Computed values

[r2SCAN+U] tetragonal Sr2MnHfO6 in P4/mmm: hole mass (in the ab plane) = 1.6 m_e, hole mass (along c) = 4.7 m_e
[r2SCAN] hexagonal MnRuP in P-62m: quadrupole coupling size (Ru) = 13.6 MHz, highest NQR line (Ru) = 3.70 MHz
[r2SCAN+U] trigonal Na2V3O7 in P-3: electron density of states mass = 4.2 m_e, effective density of conduction states at 300 K = 2.1e+20 per cm³, distance to the next conduction band of its spin = 0.00 eV, distance to the conduction bottom of the other spin = 0.35 eV, hole density of states mass = 16 m_e, effective density of valence states at 300 K = 1.7e+21 per cm³
[r2SCAN+U shifted to the HSE06 gap] monoclinic CaMnO2Br in C2/m: onset of direct absorption at 1 per μm = 2.97 eV, theoretical onset above band gap = 0.15 eV, onset of direct absorption at 10 per μm = 3.53 eV, direct absorption at 589 nm = 0.00 per μm, efficiency of an ideal solar cell 0.5 μm thick by direct absorption = 4.5 %
[r2SCAN] monoclinic BaV2O4(SeO3)2·H2O in P2_1/c: electron mass (along b) = 0.63 m_e, electron mass (along a) = 25 m_e
[r2SCAN] tetragonal TiPdPt14 in P4/mmm: interband ε2 (3 eV) = 12, interband ε2 (5 eV) = 5.4
[r2SCAN] rhombohedral Ba2PdCuAl6 in R-3m: elastic constant (C11) = 132 GPa, elastic constant (C12) = 39.5 GPa, elastic constant (C13) = 29.2 GPa, elastic constant (C33) = 112 GPa, elastic constant (C44) = 34.6 GPa, elastic constant (C14) = -8.5 GPa
[r2SCAN+rVV10] monoclinic Tl2CuCrSe4 in C2/c: theoretical whole band gap of the insulating spin = 1.44 eV
[r2SCAN] hexagonal Ca3MnGa3Ge2 in P-62m: states at the Fermi level = 0.32 per eV per atom
[r2SCAN] YPdAuSi2 in I-4m2: absorption of a small sphere in water (400 to 700 nm) = 18 μm²/μm³, absorption of a small sphere in water (700 to 1350 nm) = 7.0 μm²/μm³
[r2SCAN] Mg7Ga4 in P-6m2: electrons per atom (filled shells, Ga 4s) = 1.6, band centre from the Fermi level (filled shells, Ga 4s) = -6.27 eV, electrons per atom (filled shells, Ga 4p) = 3.4, band centre from the Fermi level (filled shells, Ga 4p) = -2.42 eV
[r2SCAN] orthorhombic Ni4Rh3Ir4 in Immm: states at the Fermi level per eV per atom of its element (Ni 3d) = 1.00, states at the Fermi level per eV per atom of its element (Rh 4d) = 1.08, states at the Fermi level per eV per atom of its element (Ir 5d) = 1.02